CaV2O6 (C2/m) by HSE -> calculated E_gap 4.5 eV
SrScNi2Ga2 (P-3m1), constrained to the SrScPt2Ga2 lattice by SevenNet-l3i5 (machine-learned potential) -> Hill-averaged Poisson ratio 0.339, longitudinal sound velocity vl (polycrystalline) 3.285 km/s, shear sound speed (polycrystalline) 1.622 km/s, Debye temperature (elastic) 195.9 K
Ag12Sn2BiAs (I4/mmm) by GGA-PBEsol -> mean atomic volume 18 Å³/atom
Ta5In11 (P4mm) by MACE-MPA-0 (machine-learned potential) -> mean atomic volume 21 Å³/atom
V3Rh (Pm-3n) by r²SCAN -> unit cell dimension a 4.753 Å, volumetric mass density 7.912 g/cm³, nearest-neighbor distance averaged over all atoms 2.446 Å [measured: a = 4.784 Å (A15)]
Ba4Mg3Li (P4/mmm) by PET-OMAD-S (machine-learned potential) -> mean atomic volume 40 Å³/atom
Cu3Ag (Pmmn) by BEEF-vdW -> mean atomic volume 14 Å³/atom
Hf3ZrSe3Te5 (P3m1) by r2SCAN+D3(BJ) -> E_f -1.2 eV/atom